Simulation summary

- the gas-phase oxidative addition Ru(CO)4 + CH3OH → RuH(CH3O)(CO)4: ωB97M-V//ωB97X-D3(BJ) Eckart transmission coefficient for the highest-energy transition state at 100 °C 4.4, Eckart transmission coefficient for the highest-energy transition state at 200 °C 2.3, Eckart transmission coefficient for the highest-energy transition state at 300 °C 1.8, Eckart transmission coefficient for the highest-energy transition state at 400 °C 1.5
- amorphous oxide of In and Zn in the atomic ratio 1:3, O atom (bonded to 1 In and 3 Zn at 1.99 to 2.19 Å), defect-free quenched configuration #4: r2SCAN (remark: such values missed their lab check; a learned potential made the glass) electric quadrupole coupling constant C_Q of the O-17 nucleus 4.27 MHz, asymmetry parameter of the nuclear quadrupole interaction 0.58
- SiH2I2 adsorbed on Ni/Si-terminated NiSi(010) (axes b < a < c): rev-vdW-DF2 (remark: this method missed its lab check; some starts fell apart, so it may be short-lived) adsorption energy ΔE_ads (exothermic negative) -1.30 eV, formation energy referenced to gas-phase HI, SiH4 and H2 -2.64 eV
- amorphous Si3N4 with 4.3×10¹⁴ cm⁻² NH2 and 4.3×10¹⁴ cm⁻² NH, reaction N-H* + Ru(tmm)(CO)3 → N-Ru(CO)3(tmm·H)* (Ru(tmm)(CO)3 = tricarbonyl(trimethylenemethane)ruthenium) at a full inhibitor layer of butyltrihydroxysilane (bound by Si(nBu)(OH)3 + NH2* → SiC4H11O3* + NH3; 3.4 per nm²), less one molecule per cell,, A = 1.16 nm², P = 10 Pa: transition-state theory on rev-vdW-DF2//r2SCAN+rVV10 (remark: not checked against measurements; its edge-sharing tetrahedra may be unusually reactive; one patch of a glass that a learned potential made; the reference layer relaxed to a lower form; the slab has a lower form; with estimated vibrations) log10[k(250 °C)/s⁻¹] for the adsorbed precursor state reacting -6.9